First-principles data

| formula | symmetry | system | functional | remark | result |
|---|---|---|---|---|---|
| bare Pd(111) | - | reaction H2O → OH* + H* (dissociative adsorption), 1.05 nm² cell | r2SCAN+rVV10 | this method missed its lab check on barriers; r2SCAN+rVV10's magnetism here may be an artefact | activation energy from the adsorbed state 1.19 eV; TS energy vs. separated reactants 0.67 eV; energy barrier of the reverse step 0.81 eV |
| NiAl | Pm3̄m | randomly distributed substitutional Cu on Ni sites, 24% of Ni sites, equivalent to 11.8 per 100 total lattice sites | DFT-PBEsol | - | r.m.s. atomic displacement √⟨u²⟩ relative to the lattice sites 0.04 angstrom; greatest principal strain in any simulation cell with respect to the perfect crystal of equal volume, uncertain by ≤2 points 0.3 % |
| the reaction cyclo[CCHCHCHCH]* → cyclo[CCCHCHCH]* + H* on Si/Ti-terminated Ti5Si3(0001) | - | - | harmonic transition-state theory on rev-vdW-DF2 | this method missed its lab check on barriers; the program warned about an electronic state | log10 of the forward rate coefficient in s⁻¹ at 200 °C 10.9; log10 of the forward rate coefficient in s⁻¹ at 300 °C 11.2; log10 of the forward rate coefficient in s⁻¹ at 400 °C 11.5; log10 of the reverse rate coefficient in s⁻¹ per surface site at 300 °C, for unit coverages of the reacting species -3.2 |
| alpha-quartz SiO2 | P3221 | S on O's site next to Sn on Si's site, net spin 1 μB at charge +3 and 0 μB at charge +2, in a metastable form at charge +2 | DD-r2SCAN | it has rearranged away from the named sites; one charge is never the lowest (negative U); an unsure charge correction; such values missed their lab check | PL FWHM (0 K, electron capture, initial charge +3) 0.60 eV; PL FWHM (0 K, hole capture, initial charge +2) 0.61 eV |
| P-4m2 InAlP₂ with 3.4×10²⁰ Zn atoms/cm³ occupying 3.12% of the Al positions | - | ordered alloy supercell, periodic charge-neutral doping, pristine r2SCAN lattice constants, SOC not included | TASK on r2SCAN geometries | not checked against measurements | ΔE_VBM (doped minus undoped, host cores aligned) 0.063 eV; unfolded weight at the valence band edge E_v 94 %; Zn-projected weight of the valence-band edge 1.5 %; CBM energy of the doped crystal relative to the pristine CBM, after alignment at the host cores 0.034 eV; spectral weight P_Km(k) of the conduction band edge state 99 %; zinc character of the conduction band edge 0.3 % |
| gas-phase protolysis Ni(EtCp)2 + N2H4 → Ni(NH2NH)(EtCp) + EtCpH | - | EtCpH: 1-ethylcyclopentadiene | ωB97X-D3(BJ) | - | Δ‡S at 298 K and 1 bar (triplet path, vs. separated reactants) -173.9 J/(mol K); zero-point correction to the triplet barrier height measured from the separated reactants -7.2 kJ mol⁻¹ |
| Cl-for-Co substitution at the coincidence-site-lattice interface of CoSi₂(111) (Si-terminated) and Ti(0001) | - | solute replaces Co, solute–interface distance 1.6 Å, concentration 1 atom per 0.86 nm², surface meshes matched 7:12, azimuthal rotation 10.9°, epitaxial strains in Ti of -2.2% and -2.2% | DFT-r2SCAN | not checked against measurements; an idealized interface, with no sites tried inside the Ti; the partner has distorted; a lower, rearranged form isn't counted; may depend strongly on the coverage; the host has moments that may be an artifact; the interface was relaxed in a higher electronic state | energy change on moving the solute from a substitutional site in bulk CoSi₂ to the segregation site -0.34 eV |
| bare Pt(111) substrate | - | ordered monolayer of the phosphonic acid C8H19O3P (R-PO(OH)2 → RPO3H* + ½ H2, R = octyl), 4.28 × 10¹⁴ molecules/cm², 2 per cell | rev-vdW-DF2 | this kind of calculation missed its lab check; includes a rearrangement of the surface | monolayer thickness d between the uppermost atoms of the uncoated substrate and of the molecules, neglecting H 10.7 angstrom |
| vapor-phase conversion of MoO₂F₂ and SiCl₄ into MoO₂ClF and SiCl₃F by exchange of ligands | - | - | transition-state theory with Eckart tunneling on CCSD(T)//ωB97X-D3(BJ) | not checked against measurements; its basis overbinds saddles with such heavy atoms, so the barrier is probably too low | log10 rate constant (cm3 molecule-1 s-1, 100 °C, high-P limit) -22.9; log10 rate constant (cm3 molecule-1 s-1, 200 °C, high-P limit) -21.2; log10 rate constant (cm3 molecule-1 s-1, 300 °C, high-P limit) -20.0; log10 rate constant (cm3 molecule-1 s-1, 400 °C, high-P limit) -19.2 |
| cubic Y₂O₃ | - | Hf atom occupying an Y lattice site neighboring a F atom occupying an O lattice site, charge -1, spin 1/2, on the Y site with 6 O at a mean 2.28 Å, about C1 symmetry, nucleus: Y with 6 O at 2.24 to 2.39 Å, 3.77 Å from the atom with the most spin | DFT-HSE06 | - | Voronoi spin population of the atom 0.146 electrons; local s-channel spin population (PAW-sphere projection) 0.006 electrons; p contribution to the site's PAW-sphere spin magnetisation 0.022 electrons; d-orbital spin population in the atom's PAW sphere 0.067 electrons; N_f↑ − N_f↓ in the atom's PAW sphere 0.004 electrons |
| gas-phase dissociative electron attachment e⁻ + Ge(Me-amd)2 → Ge(Me-amd)⁻ (rearranged) + Me-amd | - | Me-amd: N,N'-dimethylacetamidinato | B2GP-PLYP-D3(BJ)//ωB97X-D3(BJ) | not checked against measurements | minimum energy thermochemically required for the reaction at 0 K 3.26 eV |
| Ir(111), with a quarter layer of O in fcc hollows (2×2) | - | band of the C-H stretch of CH bonded to two C and Ru (the lower in wavenumber of 2 such; one mode per cell) at the reacting site after the step Ru(EtCp)2 → C14H17Ru* + H* (Ru(EtCp)2 dissociates at a C-H bond of an ethyl's CH3), 1.0 nm² cell | rev-vdW-DF2 | not checked against measurements; the product may have lower forms | surface-normal component of the infrared intensity per cell 0.9 km/mol |
| β-Si₃N₄(0001) covered with NH₂ (6.0 nm⁻²) and NH (6.0 nm⁻²) | - | band of the N-H stretch of hydrogen-bonded NH bonded to two Si (the lower in wavenumber of 2 such; one mode per cell) at the reacting site after the step N-H* + SiHCl3 → N-SiHCl2* + HCl, in-plane cell area of 1.5 nm² | DFT-PBEsol | such values missed their lab check in r2SCAN+rVV10; the product may have lower forms | harmonic wavenumber 2958 cm⁻¹ |
| bare Au(111) | - | ordered monolayer of the carboxylic acid C11H5F17O2 (R-COOH → RCOO* + ½ H2, R = 1H,1H,2H,2H-perfluorodecyl), 3.43 molecules per nm², 1 per cell | optB88-vdW on rev-vdW-DF2 geometries | this kind of calculation missed its lab check; such changes were mostly too negative; noisy by about 0.05 eV; without the herringbone reconstruction | coating-induced work function change 1.10 eV |
| HfZrO₄ | Pc | Si atom occupying a Hf lattice site neighboring a Mg atom occupying a Hf lattice site, polar orthorhombic phase, Hf and Zr in alternate (001) planes, charge -1, spin 1/2, about C1 symmetry, nucleus: Zr with 7 O at 2.10 to 2.22 Å, 2.15 Å from the atom with the most spin | r2SCAN on HSE06 geometries | this charge is never the stable one; the sign means little, as η is near 1 | quadrupole interaction constant eQV_zz/h for zirconium-91 -17.6 MHz |
| B_Si + H near the SiO₂/Si(001) interface (model 3) | - | at a depth of 3.5 Å in the Si from interface 1 | DFT-r2SCAN | one site in one model; not checked against measurements | binding energy referenced to interstitial hydrogen 8.3 Å inside the silicon (positive when bound, Fermi level at the silicon valence band edge) 1.40 eV; H binding energy referenced to an interstitial site 8.3 Å inside the Si (Fermi level at the center of the Si bandgap, positive if favorable) 1.40 eV; binding energy with respect to the hydrogen interstitial 8.3 Å deep in the silicon (positive when bound) for a Fermi level at the silicon conduction band edge 1.04 eV |